Calculated properties

According to r2SCAN ΔSCF on r2SCAN+rVV10 geometries, a surface Al atom (bonded to 5 O; 0.7 Å below the adsorbate-free surface's top heavy atom) beside reacted SiCl2 (split into Si (on O) and 2 × Cl (on Al)) on bare alpha-Al₂O₃ (0001) (coverage 0.73 per nm²) (remark: its lab check passed, but had no case like this; other products may be lower) has a core-level Al 2p3/2 binding-energy shift (relative to the substrate's own line) of 0.07 eV, an initial-state part of the Al 2p3/2 shift (relative to the substrate's own line) of -0.11 eV and a final-state (screening) part of the Al 2p3/2 shift (relative to the substrate's own line) of 0.18 eV.
At the HSE06 ΔSCF on r2SCAN+rVV10 geometries level, a surface Al atom (bonded to 3 N, and to F of the adsorbate; 0.1 Å above the adsorbate-free surface's top heavy atom; one of 3 alike) beside reacted hexafluorobutadiene (split into 3 × F (on Al) and C4F3 (on Al and N)) on bare AlN(10-10) (coverage 1.08 per nm²) (remark: its lab check passed, but had no case like this; other products may be lower) shows a core-level Al 2p3/2 binding-energy shift (relative to the substrate's own line) of 0.56 eV.